Computed values

Within GGA-PBE, Zr5TaC4 (space group P3m1) is found to have a crystallographic density Dx of 7.345 g/cm^3, a mean distance to the closest neighbouring atom of 2.252 angstrom, an a-axis length of 3.303 angstrom, a length of lattice vector c of 16.39 angstrom and an average distance from the Zr site to its first coordination shell of 2.321 angstrom.
Within PBEsol+D3(BJ), BaAlSiH (space group P3m1) (remark: without LO-TO splitting) is found to have an ω_max(Γ) of 1254 1/cm.
Al2NP (space group P3m1) was studied in DFT-LDA, where its E_f equals -0.92 eV atom⁻¹.
W2MoReS8 (space group Cm) ((100) in-plane biaxial strain of +2%) was studied in optB88-vdW, where its N(E) within ~0.4 eV of EF equals 0.247 states/eV per atom.
Within GGA-PBEsol, 19H-silicon carbide (uniaxial [0001] strain of +4.5%) is found to have a calculated band gap of 1.65 eV. In experiments on unstrained SiC (6H, P63mc), the band gap is 2.86 eV (300 K).
Li7Mg (space group P-6m2) ((0001) in-plane biaxial strain of +1.6%) was studied in r2SCAN meta-GGA (remark: doubtful: the k-mesh, or the interpolation on it, may be too coarse), where its volume equals 21.2 Å³ per atom.
Within MACE-MPA-0 (machine-learned potential), CuCo3 (space group Cmmm) is found to have a volume of 11.2 Å³ per atom.
MoSSe (space group P-6m2) was studied in GW (G0W0 from LDA) (remark: doubtful), where its calculated Eg^dir equals 1.006 eV.
W3MoSe4Te4 (space group Pmm2) ((010) in-plane biaxial strain of -1.5%) was studied in PBE+D3(BJ), where its conduction-band effective mass equals 0.51 mₑ.
TaW (space group Cmmm) was studied in DFT-LDA, where its N(E) within ~0.2 eV of EF equals 0.735 states/eV per atom and its average band velocity magnitude at EF equals 6.525 10⁵ m/s.
rutile hafnium dioxide was studied in MACE-MPA-0 (machine-learned potential), where its relative energy vs. the Pbca polymorph equals 12.94 meV per atom.
Within HSEsol, GeSc4Te7 (space group P-3m1) ((0001) in-plane biaxial strain of +0.8%) is found to have a calculated Eg^dir of 1.751 eV.
Ti3VO6 (space group Pm) was studied in PET-OMat-S (machine-learned potential) (remark: doubtful: it relaxed to a cell whose proportions differ from the given one's by over 8%), where its compression modulus equals 105 GPa.
scandium tantalate (space group I-4m2) was studied in GGA-PBE, where its static εr equals 37.9.
RuSi2 (space group Fm-3m) was studied in GGA-PBE, where its softest optical mode frequency at q = 0 (negative if unstable) equals 248.1 1/cm.
HfSnZr2O6Se2 (space group Fmm2) was studied in GGA-PBE (remark: doubtful: it includes the strain energy of another functional's geometry), where its E_f equals -2.39 eV atom⁻¹.
Within GGA-PBEsol, LiCu3Al4O8 (space group C2) is found to have an E_f of -2.15 eV atom⁻¹.
Within PET-OMat-S (machine-learned potential), TiSnS2Se2 (space group Cm) is found to have a compression modulus of 34 GPa.
Within GGA-PBEsol, Ga5AlP6 (space group C222) ((001) in-plane biaxial strain of +1.2%) (remark: without LO-TO splitting) is found to have an ω_max(Γ) of 435 1/cm.
Within PET-OMat-S (machine-learned potential), gamma-C2S ((100) in-plane biaxial strain of +2%) is found to have a strain energy Es of 5.716 meV per atom and a mean in-plane normal stress in the tension-positive convention of 3.194 GPa.
Within rev-vdW-DF2, Sn8S3Se3Te2 (space group Pm) is found to have a crystallographic density Dx of 5.735 g/cm^3, a mean distance to the closest neighbouring atom of 2.749 angstrom, an a-axis length of 4.573 angstrom, a unit-cell parameter b of 4.197 angstrom, a length of lattice vector c of 23.20 angstrom and a β angle of the conventional unit cell of 90.05 deg.
HZO (space group I4_1/a) was studied in GGA-PBEsol, where its a-axis length equals 5.048 angstrom, its length of lattice vector c equals 10.31 angstrom, its crystallographic density Dx equals 8.438 g/cm^3, its mean distance to the closest neighbouring atom equals 2.060 angstrom, its shortest bond length from Hf to its first coordination sphere equals 2.056 angstrom and its distance from hafnium to the furthest atom in its first coordination sphere equals 2.056 angstrom.
Mn2Co4InAl (space group R-3m) was studied in MACE-MPA-0 (machine-learned potential), where its elastic stiffness constant C44 equals 73.16 GPa.
RbSn2P3O12 (space group R-3) was studied in GGA-PBEsol (remark: doubtful), where its directional harmonic mean hole mass ⟨1/mh*⟩⁻¹ equals 6.430 mₑ.